Simulation summary

At the PBEsol level, an ordered alloy with Sc on 1 of 16 Cu sites in Cu [Fm-3m] (neutral Cu15Sc cell of symmetry Im-3m) shows an average lattice parameter a referred to the host unit cell of 3.621 Å.

According to RPBE, an ordered alloy formed by replacing 1 out of every 16 Mo atoms with Fe in Mo [Im-3m, cubic] (Mo15Fe (Pm-3m), neutral cell) has an average lattice parameter a referred to the host unit cell of 3.162 Å.

At the r2SCAN level, an ordered alloy with Se on 1 of 16 Ge sites in Ge [Fd-3m] (neutral Ge15Se cell of symmetry F-43m) shows an average lattice parameter a referred to the host unit cell of 5.741 Å.